Simulation summary

| crystal | space group | case | method | remark | result |
|---|---|---|---|---|---|
| OsRuB4 | Pmm2 | - | PET-OMat-S (machine-learned potential) | - | Voigt–Reuss–Hill shear modulus 171.4 GPa; Hill Young's modulus E_H 428.7 GPa |
| MgCdZn2O4 | Amm2, No. 38 | (010) surface plane, 3.9-Å-thick slab | GGA-PBEsol | - | surface formation energy 2.63 J/m² |
| lanthanum orthoantimonate | Pbcn, No. 60 | - | MACE-MPA-0+D3(BJ) (machine-learned potential) | - | volume per atom 15.1 Å³/atom |
| ferric antimonate | - | slab model of the (110) surface, ca. 7 Å thick, in the ordered crystal's own setting, outermost O sites occupied by Se | HSE | doubtful | net spin moment 0.61 μB/atom |
| Pt3SeS5 | - | free-standing 2D crystal | GGA-PBEsol | - | cell parameter a 6.163 Å; average nearest-neighbour interatomic distance 2.387 Å; thickness excluding van der Waals radii 2.569 Å; mean interatomic distance between platinum and its 6 nearest neighbouring atoms 2.396 Å |
| Nb6InPb | Pm-3, No. 200 | - | WC | - | electronic density of states near the Fermi level (within about 0.4 eV) 1.288 states/eV per atom |
| RuCoAl2 | P4/mmm | (110) surface, 8.2 Å film | MACE-MPA-0 (machine-learned potential) | - | surface formation energy 2.13 J/m² |
| NaLiSiH6 | F-43m, No. 216 | (110) surface plane, 10.0-Å-thick slab | HSE06@PBE | - | theoretical bandgap 2.88 eV |
| indium(II) sulfide | C2/m, No. 12 | free-standing 2D crystal, 1-layer-thick film | PET-OMat-S+D3(BJ) (machine-learned potential) | - | energy of cleavage 0.49 J/m² |
| CuPt-ordered In2PAs | R3m | Ru substituting for In (next to 3 As and 1 P), 1 in 14 | PET-MAD-S 1.6+D3(BJ) (machine-learned potential) | - | substitutional energy 2.05 eV |
| InTiF4 | P-43m, No. 215 | - | SevenNet-l3i5 (machine-learned potential) | without LO-TO splitting | highest phonon wavenumber at q = 0 (without LO–TO splitting) 695 cm^-1 |
| FeCoPt2 | Pmmm, No. 47 | - | PET-OMat-S (machine-learned potential) | - | ΔE_f -0.17 eV per atom |
| HfZrNbS6 | Cm, No. 8 | P_S (next to 1 Nb and 2 Zr), P doping level: 5.56% | PBE+D3(BJ) | - | electronic density of states near the Fermi level (within about 0.4 eV) 0.259 states/eV per atom |
| Zr3TiO8 | C222, No. 21 | - | rigid-ion Morse (force field) | - | Voigt–Reuss–Hill shear modulus 69.75 GPa; Hill Young's modulus E_H 186.9 GPa; ΔH_mix relative to TiO2 (I41/amd) and ZrO2 (I41/amd) 21.00 meV/atom; Poisson's ratio (Hill) 0.340; polycrystalline longitudinal sound velocity 7.918 km/s; isotropic aggregate V_S 3.898 km/s |
| Ga3AlP3As | R3m | (11-20) surface, 5.8 Å film | GGA-PBE | - | E_vac − E_VBM 5.28 eV |
| Zn5S4Se | Cm, No. 8 | - | PET-OMAD-S (machine-learned potential) | - | Voigt–Reuss–Hill shear modulus 32.08 GPa; Hill Young's modulus E_H 83.91 GPa; Poisson's ratio (Hill) 0.308; polycrystalline longitudinal sound velocity 5.081 km/s; isotropic aggregate V_S 2.677 km/s; θ_D^el 329.3 K |
| Ti2NiSn | Ama2, No. 40 | (100) surface plane, 9.1-Å-thick slab | GGA-PBEsol | - | E_vac − E_F 4.24 eV |
| HfZrTiN3 | P3m1 | neutral N vacancy (next to 3 Hf and 3 Zr), 24-atom cell | optB88-vdW | - | electronic density of states near the Fermi level (within about 0.4 eV) 0.389 states/eV per atom |
| lithium aluminide | - | slab model of the (110) surface, ~11 Å thick, outermost Li replaced by Ag | GGA-PBEsol | - | E_vac − E_F 4.56 eV |
| WNbTe4 | - | neutral Nb_Te (next to 2 Nb and 1 W) in a sheet, supercell size: 36 atoms | r²SCAN | - | electronic density of states near the Fermi level (within about 0.4 eV) 0.430 states/eV per atom |
| C54-titanium disilicide | - | (100) surface plane, 4.8-Å-thick slab | WC | - | electronic density of states near the Fermi level (within about 0.2 eV) 0.620 states/eV per atom |
| Y2InAlO6 | R3, No. 146 | - | r²SCAN | - | ΔH_mix relative to Y3AlO6 (R3) and In3AlO6 (R3) -28.25 meV/atom |
| Ta3Mo3N4 | P4mm, No. 99 | O_N (site 4 of 4), O doping level: 12.5% | GGA-PBE | - | electronic density of states near the Fermi level (within about 0.4 eV) 0.345 states/eV per atom |
| ZrCuSiP | P4/nmm, No. 129 | (100) surface plane, 3.6-Å-thick slab | DFT-LDA | - | electronic density of states near the Fermi level (within about 0.2 eV) 0.420 states/eV per atom |